crystal; case; method; remark; isotropic ²⁵Mg hyperfine coupling a [MHz]; axial ²⁵Mg hyperfine coupling b (A∥ = a + 2b) [MHz]
B1 magnesium oxide; pair made of a vacancy on the magnesium sublattice and titanium incorporated on the magnesium sublattice, charge -1, spin 1/2, about Cs symmetry, nucleus: Mg with 6 O at 2.09 to 2.12 Å, 3.04 Å from the atom with the most spin, mean of 2 alike; DD-PBE0 on HSE06 geometries; the isotropic part lacks core polarization; -0.28; -0.16